Simulation summary

| compound | space group | method | bulk modulus B [GPa] |
|---|---|---|---|
| tetragonal Sr<sub>3</sub>AsFBr<sub>2</sub> | P4/mmm | PET-MAD-S 1.6 (machine-learned potential) | 32 |
| tetragonal MgY<sub>2</sub>ScO | P4/mmm | GGA-PBEsol | 78 |
| tetragonal WPt<sub>2</sub>Cu | P4/mmm | DFT-LDA | 281 |
| ZrHf2W | P4/mmm | PET-OMat-S (machine-learned potential) | 101 |